Computed values

Compound, Space group, Case, Theory, Volume [Å3/atom]
tetragonal GeSb2Se4, "I-4m2, No. 119", at 3 GPa, DFT (PBEsol), 24